Computed values

The reaction Ru(EtCp)2 → Ru(EtCp)* + EtCp* (Ru(EtCp)2 = bis(ethylcyclopentadienyl)ruthenium) at a full inhibitor layer of butyltrihydroxysilane (bound by Si(nBu)(OH)3 → SiC4H11O3* + ½ H2; 5.4 per nm²), less one molecule per cell, on clean Cu(111) (lateral cell area 1.48 nm², under 10 Pa of gas) was studied in transition-state theory on optB88-vdW//r²SCAN+rVV10 (remark: not checked against measurements; a surface atom is drawn up, over an unknown barrier; from a constrained structure, not a true saddle; the inhibitors move aside, over an unknown barrier; the reference layer relaxed to a lower form; with estimated vibrations), where its log10 of the first-order rate constant for reaction of the adsorbed species, in s⁻¹, at 250 °C equals -20.0. Within transition-state theory on r²SCAN+rVV10, tricarbonyl(trimethylenemethane)ruthenium adsorbed on clean CoSi2(111) terminated by a Si-Co-Si trilayer (1.10 nm² of surface per supercell) (remark: not checked against measurements; a lower, reacted state exists; includes a rearrangement of the surface; the adsorbed molecule has a nearly broken bond) is found to have an Arrhenius activation energy of molecular desorption at 250 °C of 3.10 eV, a lg(A/s⁻¹) for desorption of the undissociated molecule, T = 250 °C of 20.3, a lg(k_des/s⁻¹), molecular desorption, T = 150 °C of -16.5, a lg(k_des/s⁻¹), molecular desorption, T = 250 °C of -9.5, a lg(k_des/s⁻¹), molecular desorption, T = 350 °C of -4.7 and a lg(k_des/s⁻¹), molecular desorption, T = 450 °C of -1.3. The reaction Ru(tmm)(CO)3 → Ru(tmm)(CO)2* + CO (Ru(tmm)(CO)3 = tricarbonyl(trimethylenemethane)ruthenium) at a full inhibitor layer of aniline (bound by aniline → aniline*; 3.3 per nm²), less one molecule per cell, on amorphous HfO2 slab terminated by 6.7 F per nm² (1.19 nm² of surface per supercell) was studied in optB88-vdW//r²SCAN+rVV10 (remark: not checked against measurements; one patch of a glass that a learned potential made; the slab has a lower form), where its transition-state energy relative to the separated reactants equals 0.97 eV, its Ea from the adsorbed state equals 1.93 eV, its ΔETS, inhibited minus uninhibited surface, each at its best site equals 0.40 eV, its reaction energy before product desorption, relative to the separated reactants equals 0.67 eV and its overall reaction energy, separated reactants to separated products equals 1.06 eV. Within transition-state theory on ωB97M-V//r²SCAN+rVV10, methoxo(methyl)bis(methylcyclopentadienyl)hafnium adsorbed on amorphous SiO2 with 4.1 F per nm² (1.45 nm² cell, gas at 10 Pa) (remark: not checked against measurements; one patch of a glass that a learned potential made; the adsorbed molecule has a nearly broken bond; the slab has a lower form) is found to have a lg θeq for molecular adsorption at 250 °C, with no reactions considered of -8.7.